Computed values

Within DFT (r2SCAN), BaMg2Sc2N4 (C2/m) is found to have a volume per atom of 15 Å3/atom.

Sr3NiPd8 (#160) was studied in DFT (r2SCAN), where its G-modulus equals 35 GPa and its elastic modulus equals 93 GPa.